Computed values

Crystal  Space group  Method  Crystal density [g/cc]  E_compound − E_competing phases [meV per atom]  Cohesive energy [eV per atom]
CaPb2Br6  P-62m  r2SCAN+rVV10  6.17  31  3.36